| Crystal | Space group | System | Functional | Remark | Result |
|---|---|---|---|---|---|
| Ir(111), with a quarter layer of O in fcc hollows (2×2) | - | Al atom (in CH3Al; bonded to C, and to O and 2 Ir of the surface) of reacted AlHMe2 (split into CH3Al (on Ir and O), H (on Ir) and CH3 (on O)), coverage 0.98 per nm² | r2SCAN+rVV10 | other products may be lower | d(Al–C) 1.94 angstrom; adsorbate–substrate bond distance d(Al–O) 1.80 angstrom; distance from Al to the nearest surface Ir atom 2.50 angstrom; longest Al–Ir bond length to the surface 2.55 angstrom; height h above the top non-H atom of the adsorbate-free slab 0.9 angstrom |
| C2H4* + O* → CH2CH* + OH* step on the (10-15) surface of Ru | - | - | RPBE//rev-vdW-DF2 | - | Ea relative to separately adsorbed reactants 1.67 eV |
| C11b MoSi2(110) / 4 atomic planes of bcc Ta(110) / C11b MoSi2(110) junction | - | bottom layer first, near-coincidence cell with 3, 7 and 3 surface unit cells, strain no more than 2.1%, twist angles between neighbouring crystals' close-packed directions θ1 = 6°, θ2 = 6° | r2SCAN | an idealized interface | interlayer spacing (between the Ta and the upper MoSi2) 2.33 Å; shortest Ta–Si distance across the interface between Ta and the upper MoSi2 2.63 angstrom; shortest Ta–Mo distance across the interface between Ta and the upper MoSi2 2.73 angstrom |
| a-InGaZnO4 (cooling rate 270 K/ps) | - | O atom (bonded to 1 Ga and 3 Zn; to 1 Ga and 2 Zn without the defect; 3.19 Å from the defect) at an O vacancy holding one H (charge +1; as H on metal; the missing O was bonded to 1 In and 2 Zn; nearest metals Zn at 1.8 Å, In at 2.2 Å, Zn at 2.3 Å, In at 2.8 Å and Ga at 3.1 Å) | LAK on r2SCAN geometries | such values missed their lab check; a learned potential made the glass; includes a lasting rearrangement of the glass | C_Q(¹⁷O) -3.68 MHz |
| clean W(110) surface | - | C atom (in C3H9Si; bonded to 3 H and Si, and to W of the surface; one of 2 alike) of reacted SiHMe3 (split into C3H9Si (on W) and H (on W)), coverage = 0.88/nm2 | RPBE ΔSCF on r2SCAN+rVV10 geometries | its lab check passed, but had no case like this; other products may be lower | EB(C 1s) (EF = 0, calibrated to one experimental line) 283.92 eV |
| In(CH3)3* on clean Cu2O(111) | - | molecular adsorption, coverage 0.81 nm⁻² | r2SCAN+rVV10 | partly dissociated, with a bond stretched by over 18%; the surface is metastable, as it has a lower form | total Bader charge summed over the adsorbate atoms, net of nuclear charge 0.23 e; VL shift upon adsorption -0.56 eV |
| H-WSTe/WSe2 van der Waals bilayer (AbA BaB, upper layer ordered Te-W-S from the interface) | - | stacking sequence read from the bottom up, capital letters denote anions, lattice-matched by strain | LDA | not checked against measurements | interlayer distance between facing atomic planes 3.202 angstrom; electrostatic potential jump from the vacuum below to the vacuum above -1254.0 mV; interlayer shear frequency ωS in the rigid-layer model 19.7 cm⁻¹; rigid-layer LBM frequency 27.8 cm⁻¹ |
| amorphous InGaZnO_x (In/Ga/Zn molar ratio 3/2/1) | - | In atom (bonded to 6 O; 3.05 Å from the defect) at an O vacancy holding one H (charge -1; as H on metal; the missing O was bonded to 2 In and 2 Ga; nearest metals In at 2.0 Å, In at 2.3 Å, Ga at 2.3 Å, Ga at 2.3 Å and In at 2.9 Å) | r2SCAN | such values missed their lab check, which had only other elements; a learned potential made the glass; it may ionize in a larger cell; metals trap two of the electrons, and in HSE06 such forms are almost never as stable as charge +1 | ¹¹⁵In quadrupole coupling C_Q (eQV_zz/h) -307 MHz; EFG tensor asymmetry 0.85 |
| SiO + O⁻ channel of DEA to gaseous SiO2 | - | - | CCSD(T)//ωB97X-D3(BJ) | not checked against measurements | thermochemical threshold at 0 K 2.95 eV |
| single Ir adatom on bare bixbyite In2O3(111) | - | incl. any reaction with the surface | HSE06+D3(BJ)//r2SCAN+rVV10 | the same calculation in r2SCAN+rVV10 missed its lab check; it reacts with the surface, and a lower structure may well be missing | binding energy relative to the free atom (positive = bound) 4.07 eV |
| Ti5Si3 (pentatitanium trisilicide) | P63/mcm, #193 | Ni atom occupying a Ti lattice site (Ni_Ti), lowest-energy inequivalent site | RPBE on r2SCAN geometries | not checked against measurements; a lower electronic state may exist | heat of solution of nickel (references: bulk Ni and bulk Ti) 0.87 eV |
| otherwise uncovered Si(001)-2×1 surface, one Ge atom buried just below the reacting site | - | reaction SiH3* → SiH2* + H* (decomposition of an adsorbed fragment; the group's H moves to a surface Si atom that is three or more bonds from its site, and its Si atom bonds to a surface Si atom that is bonded to its site) at the two atoms of one dimer (Si-SiH3 and Si-H), in-plane supercell area 2.36 nm² | RPBE//r2SCAN+rVV10 | not checked against measurements; a bare dimer is flat rather than buckled in some state | reaction energy to the product, at the best site found -0.76 eV |